We ran r2SCAN on Er3SmS6 in P21/m and found that its bulk modulus is 80 GPa.